Simulation summary

crystal  symmetry  system  method  theoretical widest gap near the Fermi level [eV]  theoretical gap between filled and empty levels [eV]
Lu3GaO6  R-3  neutral Ga vacancy (site 2 of 2), 40-atom cell  r2SCAN+rVV10  4.292  0.000
monoclinic K₂SnAs₂  C2/c  -  WC  0.819  0.819